Computed values

* bare Cu(111) surface relative to amorphous TiO2 with 4.1 OH nm⁻², initial uptake of HfCl4 after the inhibitor ethanol (100 Pa; a layer with a one-molecule gap in each cell wherever it stays), p_precursor = 10 Pa: transition-state theory on optB88-vdW//r²SCAN+rVV10 (no better than guessing on published processes) (remark: r2SCAN+rVV10 missed its lab check on sticking probabilities; first steps on ideal surfaces, not a film's selectivity; one patch of a glass that a learned potential made; the limits are for a further step that takes 1 s or no time; this approach missed its lab check on selectivity; uptake on TiO2 is rough) lower limit of log10 of the uptake rate on Cu(111) over that on TiO2 (150 °C) -8.1, lower limit of log10 of the uptake rate on Cu(111) over that on TiO2 (250 °C) -9.6, upper limit of log10 of the uptake rate on Cu(111) over that on TiO2 (150 °C) 0.0, upper limit of log10 of the uptake rate on Cu(111) over that on TiO2 (250 °C) 0.0